Compound & Space group & Functional & Result \\
\hline
Sr$_2$Au$_4$ZnSi$_3$ & P-4m2, no. 115 & r²SCAN & average partial charge on strontium by Bader partitioning 1.42 e; average partial charge on gold by Bader partitioning -1.06 e; average partial charge on zinc by Bader partitioning 0.38 e; average partial charge on silicon by Bader partitioning 0.33 e \\
Ti2VNi9 & P4/mmm & r²SCAN & V$_{zz}$(Ti) -0.02 ×10²¹ V/m²; V$_{zz}$(V) -1.63 ×10²¹ V/m²; vanadium electric field gradient (EFG) asymmetry parameter 0.00; size of the V NMR quadrupolar coupling C$_Q$ 2.04 MHz; max. NQR freq. (V) 0.438 MHz \\